DFT results

CaTaBO5 (C2/c) was studied in r2SCAN shifted to the HSE06 gap, where its refractive index extrapolated to infinite wavelength equals 1.96, its high-frequency dielectric constant equals 3.86, its real part of the complex refractive index at 589 nm equals 2.00, its zero-frequency electronic birefringence Δn(0) equals 0.036, its Δn(589 nm) equals 0.037 and its Abbe number (νd) equals 35.
AuPtPdTe₄ (Imma, No. 74) was studied in r2SCAN+rVV10, where its density of states at the Fermi energy including spin-orbit interaction equals 0.36 per eV per atom.